First-principles data

rhombohedral GeSe, H$_{\mathrm{i}}$ by r2SCAN+rVV10, against HSE06's band edges -> donor transition level below the conduction band minimum 0.30 eV, acceptor level above the VBM 0.35 eV, energy separation between the deepest defect level and the nearest band edge 0.30 eV, H⁺ interstitial formation energy at the valence band edge 1.25 eV
PbSiO$_{3}$ (space group P2/c), N$_{\mathrm{O}}$ by r2SCAN, against HSE06's band edges -> donor transition level below the conduction band minimum 4.14 eV, acceptor level above the VBM 1.62 eV, depth of the deepest nitrogen defect level 1.62 eV
IrNaS$_{2}$ (space group P$\bar{3}$m1), H$_{\mathrm{i}}$ by r2SCAN, against HSE06's band edges -> donor transition level below the conduction band minimum 0.92 eV, acceptor level above the VBM 1.30 eV, energy separation between the deepest defect level and the nearest band edge 0.92 eV
AlSI (space group Pca2$_{1}$), P$_{\mathrm{S}}$ by r2SCAN+rVV10, against HSE06's band edges -> donor transition level below the conduction band minimum 3.49 eV, E$_{A}$ − E$_{V}$ of the dopant 1.22 eV, energy separation between the deepest defect level and the nearest band edge 1.22 eV
GeBr$_{2}$ (space group Pnma), H$_{\mathrm{i}}$ by r2SCAN+rVV10, against HSE06's band edges -> donor transition level below the conduction band minimum 1.05 eV, acceptor level above the VBM 0.87 eV, energy separation between the deepest defect level and the nearest band edge 0.87 eV
T2-MgAl2C2 (space group P-3m1), Si on Al's site by a hydrogen-like model (on r2SCAN's band mass) (remark: a hydrogen-like estimate) -> donor transition level below the conduction band minimum 0.01 eV, energy separation between the deepest defect level and the nearest band edge 0.01 eV
Ruddlesden-Popper Sr2TiO4 (space group I4/mmm), interstitial Cl by r2SCAN, against HSE06's band edges -> donor transition level below the conduction band minimum 1.95 eV
Sn$_{2}$Cd$_{2}$TeI$_{6}$ (space group P$\bar{3}$m1), H$_{\mathrm{i}}$ by r2SCAN+rVV10, against HSE06's band edges -> donor transition level below the conduction band minimum 1.20 eV, acceptor level above the VBM 0.19 eV, energy separation between the deepest defect level and the nearest band edge 0.19 eV, H⁺ interstitial formation energy at the valence band edge 1.72 eV